Crystal & System & Functional & Remark & ²H quadrupole coupling C_Q (eQV_zz/h) [MHz] & Electric-field-gradient (EFG) asymmetry η \\
\hline
InGaZnO$_{4}$ (amorphous, quench rate = 3 K/ps) & H atom (neighbours In at 1.73 Å (which has 4 O); nearest O at 2.50 and 2.82 Å) at an O vacancy holding two H (charge 0; as two H on metals; the missing O was bonded to 1 In, 1 Ga and 1 Zn; nearest metals Zn at 2.1 Å, In at 2.1 Å, Zn at 2.7 Å, Ga at 3.0 Å and Ga at 3.1 Å) & HSE06 on r2SCAN geometries & such values missed their lab check, which had only other elements; a learned potential made the glass & 0.060 & 0.01 \\